With r²SCAN, we obtain for MgNiB (Pnma) a share of sunlight that a flat surface absorbs of 36 %, a plasmonic quality −ε1/ε2 at 250 nm of 0.32, a reflectance at 250 nm of 46 %, a transmittance of daylight through a film 10 nm thick of 27 %, a contrast of the reflectance between polarisations at 250 nm of 20 points and a ratio of the second-greatest to the greatest of the three principal plasma energies of 0.63. With r2SCAN+rVV10, we obtain for Ca3InN (Pm-3m) a formation energy of -0.80 eV/atom. Calculations on NaCrFeAs2 (I-4m2) with r²SCAN yield a volume of 18.9 Å³/atom. With r²SCAN, we obtain for CaTaN2 (R-3m) a volume of 12.0 Å³/atom. With r2SCAN+rVV10, we obtain for CsHTe (P4/nmm) a formation energy of -0.68 eV/atom. Calculations on TiW2NiB3 (Cmc2_1) with r2SCAN+rVV10 yield a highest plasma frequency of any direction of 3.73 eV and a ratio of the highest to the lowest plasma frequency of 1.35. Calculations on chalcopyrite CuBSe2 (temperature: 300) with Boltzmann equation in PET-OMAD (on a structure that the potential relaxed and DFT didn't) yield a free path beyond which half of the heat is carried at 300 K by the Boltzmann equation in a learned potential of 82.7 nm. Calculations on Ag3PO4 (P-43n) with HSE06 yield a theoretical least direct gap of 1.91 eV.